Al on Si's site with added H near the interface of nitrided SiO2 on 4H-SiC(11-20), 2.1 Å into the 4H-SiC from interface 1 by r2SCAN meta-GGA (remark: one site in one model; its depth differs with its charge; not checked against measurements) => hydrogen binding energy (positive when bound, relative to the free atom) for a charge-conserving reaction at q = 0 4.05 eV, binding energy relative to an isolated H atom (positive if bound) with the Fermi level at the 4H-SiC valence band maximum 4.05 eV, E_bind(H) (isolated-atom reference, exothermic positive, EF at midgap of 4H-SiC) 2.83 eV, H binding energy relative to the gas-phase atom (positive when bound, electron chemical potential at the 4H-SiC CBM) 1.53 eV
near-interface N_O plus H in an a-Al2O3/a-InGaZnO4 stack, 2.7 angstroms inside the Al2O3 (amorphous) from interface 1 by HSE06 hybrid DFT (remark: one site in one model; includes a wider rearrangement of the stack; not checked against measurements) => hydrogen binding energy (positive when bound, relative to the free atom) for a charge-conserving reaction at q = +1 3.45 eV, hydrogen binding energy (positive when bound, relative to the free atom) for a charge-conserving reaction at q = 0 4.40 eV, binding energy of H relative to a free H atom (positive if bound), Fermi level at the CBM of amorphous InGaZnO4 3.08 eV
F on N's site with added H near the interface of Si3N4 on the polar faces of GaN, d = 3.2 Å into GaN, interface 1: Ga-polar GaN(0001)/Si3N4 by r2SCAN meta-GGA (remark: one site in one model; not checked against measurements) => hydrogen binding energy (positive when bound, relative to the free atom) for a charge-conserving reaction at q = +1 2.70 eV, energy gain on capture of a neutral H atom from vacuum (Fermi level at the centre of the GaN gap, positive if exothermic) 1.82 eV, Eb vs. free H atom (EF = Ec of GaN, > 0 if bound) 2.17 eV
C on O's site with added H near the interface of amorphous Al2O3 on β-Ga2O3(-201), 3.4 Å from interface 1 on the β-Ga2O3 side by HISS (remark: one site in one model; includes a wider rearrangement of the stack; an unsure charge correction; its depth differs with its charge; the passivant doesn't stay bonded at the defect; not checked against measurements) => hydrogen binding energy (positive when bound, relative to the free atom) for a charge-conserving reaction at q = +4 1.62 eV, binding energy (positive if bound) relative to a free H atom (Fermi level at the VBM of β-Ga2O3) 5.43 eV, binding energy (positive if bound) relative to a free H atom (Fermi level at mid-gap of β-Ga2O3) 2.75 eV
V_In with added H near the a-HfO2/a-In2O3 interface, 0.8 angstroms inside the In2O3 (amorphous) from interface 1 by HSE06 hybrid DFT (remark: one site in one model; not checked against measurements) => hydrogen binding energy (positive when bound, relative to the free atom) for a charge-conserving reaction at q = +1 4.22 eV, hydrogen binding energy (positive when bound, relative to the free atom) for a charge-conserving reaction at q = -1 4.56 eV, hydrogen binding energy (positive when bound, relative to the free atom) for a charge-conserving reaction at q = -2 5.24 eV, binding energy of H relative to a free H atom (positive if bound), Fermi level at the CBM of amorphous In2O3 4.23 eV
•N≡Ga3 dangling bond with an added H, near the interface of HfO2 on GaN(0001), d = 1.2 Å into GaN, interface 2: N-polar GaN(000-1)/HfO2 by HISS (remark: one site in one model; a lower structure may be missing; not checked against measurements) => hydrogen binding energy (positive when bound, relative to the free atom) for a charge-conserving reaction at q = 0 4.73 eV, energy cost of removing the bound H as a free atom with the Fermi energy at the valence band edge Ev of GaN 4.73 eV, energy gain on capture of a neutral H atom from vacuum (Fermi level at the centre of the GaN gap, positive if exothermic) 3.91 eV, Eb vs. free H atom (EF = Ec of GaN, > 0 if bound) 1.88 eV
N on Si's site with added H near the interface of pseudomorphic Si0.75Ge0.25 on Si(001), within Si0.75Ge0.25, 7.9 Å from interface no. 1 by r2SCAN meta-GGA (remark: one site in one model; the passivant doesn't stay bonded at the defect; not checked against measurements) => hydrogen binding energy (positive when bound, relative to the free atom) for a charge-conserving reaction at q = 0 2.67 eV, energy cost of removing the bound H as a free atom with the Fermi energy at the valence band edge Ev of Si0.75Ge0.25 2.67 eV, energy gain on capture of a neutral H atom from vacuum (Fermi level at the centre of the Si0.75Ge0.25 gap, positive if exothermic) 2.67 eV, Eb vs. free H atom (EF = Ec of Si0.75Ge0.25, > 0 if bound) 2.45 eV
near-interface N_O plus H in an a-Al2O3/a-InGa3Zn2O8 stack, 0.2 angstroms inside the InGa3Zn2O8 (amorphous) from interface 1 by HSE06 hybrid DFT (remark: one site in one model; includes a wider rearrangement of the stack; an unsure charge correction; the passivant doesn't stay bonded at the defect; its depth differs with its charge; not checked against measurements) => binding energy of H relative to a free H atom (positive if bound), Fermi level at midgap of amorphous InGa3Zn2O8 4.46 eV
C_O with an additional H near the a-SiO2/a-InGaZnO4 interface, model 2, 6.6 angstroms inside the InGaZnO4 (amorphous) from interface 1 by HISS (remark: one site in one model; includes a wider rearrangement of the stack; an unsure charge correction; the defect moves or rebonds away from this site; its depth differs with its charge; not checked against measurements) => hydrogen binding energy (positive when bound, relative to the free atom) for a charge-conserving reaction at q = +4 2.93 eV
N dangling bond plus added H (two Si back-bonds) near the Si3N4/Al0.25Ga0.75N polar-face interfaces, a-Si3N4/Al0.25Ga0.75N(000-1) N-face, interface 2, 3.4 Å into the a-Si3N4 by HISS (remark: one site in one model; a lower structure may be missing; a form with H as a separate proton is probably lower; not checked against measurements) => hydrogen binding energy (positive when bound, relative to the free atom) for a charge-conserving reaction at q = 0 4.51 eV
V_O + H near the SiO2/Si(001) interface, 1.1 angstroms inside the SiO2 (amorphous) from interface 1 by r2SCAN meta-GGA (remark: one site in one model; not checked against measurements) => hydrogen binding energy (positive when bound, relative to the free atom) for a charge-conserving reaction at q = +1 4.16 eV, hydrogen binding energy (positive when bound, relative to the free atom) for a charge-conserving reaction at q = 0 1.04 eV, hydrogen binding energy referenced to the free atom for a Fermi level at the silicon valence band edge (positive when bound) 2.12 eV, BE relative to gas-phase atomic H (EF = (EC + EV)/2 of Si, positive = favorable binding) 1.74 eV, Eb vs. free H atom (EF = EC of Si, positive if bound) 1.36 eV
an O vacancy with added H near the interface of amorphous Al2O3 on bixbyite In2O3(001), 0.0 Å into the amorphous Al2O3 from interface 2 by r2SCAN meta-GGA (remark: one site in one model; includes a wider rearrangement of the stack; a lower structure may be missing; the passivant doesn't stay bonded at the defect; its depth differs with its charge; not checked against measurements) => binding energy with respect to free atomic hydrogen for a Fermi level at the conduction-band edge of bixbyite-type In2O3 (positive means favourable) 3.14 eV